DFT results

## Ge2PdRuSr(1 0 0) slab (space group I-4m2), 8.4 Å film
DFT-PBEsol results
surface energy γ: 1.4 J/m²

## BrClH6K4Pd2 (space group Imm2)
DFT (LDA) results
electron effective mass: 0.64 mₑ

## Ca2CuO3 (space group Immm), (100) surface, 6.5 Å film
DFT (LDA) results
remark: doubtful: it includes the strain energy of another functional's geometry
surface energy γ: 1.6 J/m²

## SrCaRu2O6 (space group Amm2), Cl substituting for O (site 2 of 4), 1 in 18
DFT-HSE06 results
substitution energy: 2.3 eV

## ZrNb2Co4Ge4 (space group Immm)
DFT-PBEsol results
longitudinal sound velocity v_l (polycrystalline): 6.132 km s⁻¹
transverse elastic wave velocity in the polycrystal: 3.296 km s⁻¹
elastic Debye temperature θ_D: 455.9 K

## PtRhSr6 (space group P-31c), substitutional Ag impurity at the Pt site (Ag_Pt), 1 in 4
DFT-PBEsol results
electronic DOS in a window of about ±0.4 eV centered on the Fermi energy: 0.634 states/eV per atom

## CTiV(1 0 0) slab (space group I-4m2), 8.2 Å film
DFT-PBEsol results
electronic DOS in a window of about ±0.2 eV centered on the Fermi energy: 0.697 states/eV per atom

## Mg3MoN3(0 0 1) slab (space group Cmcm), 6.7 Å film
DFT-HSE06 results
vacuum work function: 3.3 eV

## MgTi2Ir2, (101) film, about 11 Å thick (on the ordered crystal's own axes)
DFT-HSE06 results
vacuum work function: 3.8 eV

## In3Zn3Zr2 (space group Pmmm), substitutional Hf impurity at the Zr site (Hf_Zr), 1 in 8
DFT-HSE06 results
substitution energy: 0.6 eV

## As5Ga6P (space group Pmm2), substitutional In impurity at the Ga site (In_Ga) (site 1 of 4), 1 in 24
DFT-HSE06 results
calculated maximum gap around the Fermi energy: 1.491 eV
calculated energy gap between occupied and unoccupied states: 1.491 eV

## Pd2Se3(0 1 0) slab (space group Pbcn), 9.8 Å film
DFT-r2SCAN results
vacuum work function: 5.5 eV